First-principles data

Task: estimate the r²SCAN result for a freestanding NW (wire axis ∥ [001], D = 1.32 nm) of zirconium disilicide in Cmcm (30 atoms/cell, cell formula Zr<sub>10</sub>Si<sub>20</sub>) (remark: not checked against measurements).
Answer: excess energy with respect to bulk at 0 K 0.561 eV/atom and excess energy normalized by the nominal surface area at 0 K 1.77 J/m2